First-principles data

MgZn3Se4 (P-43m), Cr on Zn's site, an ordered alloy by r²SCAN → nearest-neighbour Cr–Se distance, charge state +2 2.37 Å, off-center displacement of Cr (charge state +2) 0.02 Å, nearest-neighbour Cr–Se distance, charge state +1 2.45 Å, off-center displacement of Cr (charge state +1) 0.07 Å, nearest-neighbour Cr–Se distance, charge state 0 2.52 Å, off-center displacement of Cr (charge state 0) 0.01 Å